compound, case, method, mean molybdenum–ligand oxygen bond length [Å], average Mo–O(oxo) bond length [Å], number of solute–outer water hydrogen bonds with the solute as donor, "hydrogen-bond number NHB (donor: outer waters, acceptor: solute)"
[MoO3(O2)]²⁻ in aqueous solution, "roughly trigonal bipyramidal, singlet, ligand bound by 2 O; ligand, in any protonation state: peroxide", B3LYP-D4/C-PCM with 12 explicit outer waters, 1.987, 1.765, 0.00, 8